Simulation summary

| Formula | Space group | Functional | Result |
|---|---|---|---|
| Zr5Te2Se2 | C2/m, no. 12 | MACE-MPA-0 (machine-learned potential) | formation energy -1.03 eV per atom |
| TiZrPb2O6 | P4mm, no. 99 | HSEsol | calculated band gap 3.63 eV |